First-principles data

With ωB97M-V/SMD//B3LYP-D4 with no outer waters, we obtain for aqueous-phase [Zr(C2O4)2(H2O)4] (square antiprismatic, singlet, ligand bound by 4 carboxyl O; ligand, in any protonation state: oxalate) a lowest Wiberg bond index (WBI) among the Zr–carboxyl O bonds of 0.48, a maximum Zr–O(carboxyl) Wiberg bond index (WBI) of 0.54, a minimum zirconium–water Wiberg bond index of 0.34 and a largest Wiberg index between zirconium and any aqua ligand of 0.35. Calculations on aqueous-phase [Zr(C2H3O2)2(OH)2(H2O)] (distorted pentagonal bipyramidal, singlet, ligand bound by 4 carboxyl O; ligand, in any protonation state: acetate) with ωB97M-V/SMD//B3LYP-D4 with no outer waters yield a lowest Wiberg bond index (WBI) among the Zr–carboxyl O bonds of 0.34, a maximum Zr–O(carboxyl) Wiberg bond index (WBI) of 0.37, a Zr–OH Wiberg bond index (min) of 0.86, a maximum Zr–OH Wiberg bond index of 0.95 and a zirconium–water Wiberg bond order (WBO) of 0.28.